Calculated properties

crystal & symmetry & system & method & remark & result \\
\hline
alpha-Si3N4 & P31c & Sn on Si's site, on the 6c site with 4 N neighbours at a mean 1.74 Å & hybrid DFT (HSE06) & a charge may not be stable; the carriers may be the host's own; the host's gap may be too narrow & transition level above valence band (-2/-4) 6.00 eV; transition level below conduction band (-2/-4) 0.13 eV \\
4H-SiC & P63mc & Ru on Si's site, on the hexagonal site of Si, net spin 0 μB at charge 0 and 1 μB at charge -1 & hybrid DFT (HSE06) & - & transition level above valence band (0/-1) 2.71 eV; transition level below conduction band (0/-1) 0.43 eV \\
CuAu-I ordered In$_{0.5}$Ga$_{0.5}$As & - & Pd dopant on a Ga site (Pd$_\text{Ga}$), atomically ordered alloy, global-minimum geometry for each charge state q & DFT (r2SCAN) & the spin is unsure; one charge would lose its carrier to a band; not checked against measurements & transition level above valence band (+1/0) -0.03 eV; pressure coefficient of the transition level's height above the valence band (+1/0) -5 meV/GPa; pressure coefficient of the transition level's depth below the conduction band (+1/0) 101 meV/GPa \\
m-HfO$_{2}$ & - & defect pair of a Sn dopant on a Hf site and interstitial N (Sn$_\text{Hf}$–N$_\text{i}$), lowest-energy structure taken separately for each charge & DD-r2SCAN & not checked against measurements & transition level above valence band (0/-1) 3.02 eV; pressure coefficient of the transition level's height above the valence band (0/-1) 14 meV/GPa; pressure coefficient of the transition level's depth below the conduction band (0/-1) -7 meV/GPa \\